C on Zn's site in MgZn3Se4 in P-43m (an ordered alloy) was studied in DFT-r2SCAN, where its distance from the C atom to its nearest neighbour, Se (charge +1) equals 1.98 Å, its displacement of the C atom from the lattice site (charge +1) equals 0.44 Å, its distance from the C atom to its nearest neighbour, Se (charge -1) equals 1.97 Å, its displacement of the C atom from the lattice site (charge -1) equals 1.58 Å, its distance from the C atom to its nearest neighbour, Se (charge -2) equals 1.83 Å and its displacement of the C atom from the lattice site (charge -2) equals 2.16 Å.